low quartz (silicon(IV) oxide), Cr-on-Si substitution (Cr_Si), most stable geometry for each charge state by HSE06 (remark: the supercell may bias an open shell's anisotropy; not checked against measurements) -> shift of the defect formation energy on -1.5% hydrostatic volume change, q = +1, Fermi level pinned at the valence band maximum -2 meV, shift of the defect formation energy on +1.5% hydrostatic volume change, q = +1, Fermi level pinned at the valence band maximum 3 meV, E_form(ε_biax = -2%) − E_form(ε_biax = 0), (001) plane, q = +1, EF = EV -6 meV, E_form(ε_biax = +2%) − E_form(ε_biax = 0), (001) plane, q = +1, EF = EV 22 meV, formation enthalpy change of the defect in charge state +1 with uniaxial loading along [100] to -1% strain, preferred orientation, Fermi energy at the valence-band edge -8 meV, formation enthalpy change of the defect in charge state +1 with uniaxial loading along [100] to +1% strain, preferred orientation, Fermi energy at the valence-band edge 9 meV
2H-aluminium nitride, Ti–H complex (Ti_Al–H_i), most stable geometry for each charge state by HSE06 (remark: not checked against measurements) -> shift of the defect formation energy on -1.5% hydrostatic volume change, q = -1, Fermi level pinned at the valence band maximum 168 meV, shift of the defect formation energy on +1.5% hydrostatic volume change, q = -1, Fermi level pinned at the valence band maximum -166 meV, E_form(ε_biax = -2%) − E_form(ε_biax = 0), (001) plane, q = -1, EF = EV 490 meV, E_form(ε_biax = +2%) − E_form(ε_biax = 0), (001) plane, q = -1, EF = EV -534 meV, formation enthalpy change of the defect in charge state -1 with uniaxial loading along [100] to -1% strain, preferred orientation, Fermi energy at the valence-band edge 95 meV, formation enthalpy change of the defect in charge state -1 with uniaxial loading along [100] to +1% strain, preferred orientation, Fermi energy at the valence-band edge -96 meV
magnesium monoxide (Fm-3m), H–H complex (H_i–H_i), most stable geometry for each charge state by HSE06 (remark: the pair may not be bound; not checked against measurements) -> shift of the defect formation energy on -1.5% hydrostatic volume change, q = -2, Fermi level pinned at the valence band maximum 374 meV, shift of the defect formation energy on +1.5% hydrostatic volume change, q = -2, Fermi level pinned at the valence band maximum -368 meV, strain-induced change in formation energy of the defect in charge state -2 with the Fermi level at the valence band maximum, most favourable orientation, (001) biaxial strain of -2% 312 meV, strain-induced change in formation energy of the defect in charge state -2 with the Fermi level at the valence band maximum, most favourable orientation, (001) biaxial strain of +2% -910 meV, formation enthalpy change of the defect in charge state -2 with uniaxial loading along [110] to -1% strain, preferred orientation, Fermi energy at the valence-band edge 64 meV, formation enthalpy change of the defect in charge state -2 with uniaxial loading along [110] to +1% strain, preferred orientation, Fermi energy at the valence-band edge -292 meV
HfZrO4 (Pc), vacancy of O next to a vacancy of Zr, an ordered alloy, in its lowest form at each charge by HSE06 (remark: not checked against measurements) -> shift of the defect formation energy on -1.5% hydrostatic volume change, q = -2, Fermi level pinned at the valence band maximum 112 meV, shift of the defect formation energy on +1.5% hydrostatic volume change, q = -2, Fermi level pinned at the valence band maximum -122 meV, E_form(ε_biax = -2%) − E_form(ε_biax = 0), (001) plane, q = -2, EF = EV -119 meV, E_form(ε_biax = +2%) − E_form(ε_biax = 0), (001) plane, q = -2, EF = EV -78 meV, change in defect formation energy at -1% strain under uniaxial stress along [100], charge state -2, Fermi level at the VBM -35 meV, change in defect formation energy at +1% strain under uniaxial stress along [100], charge state -2, Fermi level at the VBM 19 meV